Computed values

Formula, Space group, System, Method, Remark, Result
Ni5PtSi6, #25, -, DFT-r2SCAN, without LO-TO splitting, top zone-centre optical mode 428 cm-1
W4SeTe7, #6, under uniaxial strain of +0.8% in the [100] direction, DFT (LDA), -, calculated bandgap 0.73 eV
Ta3NaRb2O9, #164, -, MACE-MPA-0 (machine-learned potential), -, heat of formation -2.74 eV per atom
Pb7CdTe8, #160, -, DFT-r2SCAN, -, mean atomic volume 44.6 Å3/atom
CuCo3N, #221, -, DFT-HSE06, without LO-TO splitting, top zone-centre optical mode 686 cm-1
NaS, #64, shear strain of +0.75% between the [100] and [010] directions, PET-OMAD-S (machine-learned potential), doubtful: it relaxed to a cell whose proportions differ from the given one's by over 8%, ΔE vs. the undeformed cell 0.056 meV atom⁻¹; shear stress τ 0.113 GPa
Al9Rh5Cu, #146, at p = 3 GPa, MACE-MPA-0 (machine-learned potential), -, mean atomic volume 15.3 Å3/atom
Re3FeCo4, I4/mmm, -, DFT (LDA), doubtful, magnetic moment per atom 0.29 μB/atom
In3PAs2, Pm, Pm order with 44% unlike pairs, DFT-HSE06, -, unit-cell parameter a 7.393 Å; cell length b 4.271 Å; unit-cell parameter c 10.45 Å; mass per unit volume 5.286 g/cm3; mean NN distance 2.593 Å; angle between the a and c axes of the conventional cell 90.03 deg
Mn2Al, P-62m, -, DFT-PBEsol, -, magnetic moment per atom 0.93 μB/atom
Ni2PtFeSi5, #44, -, DFT (LDA), -, density of states within about 0.2 eV of the Fermi energy 0.514 states/eV per atom
Ta2Co2Al, P4/mbm, +3% biaxial strain in the (001) plane, DFT (LDA), doubtful, ΔE vs. the undeformed cell 20.62 meV atom⁻¹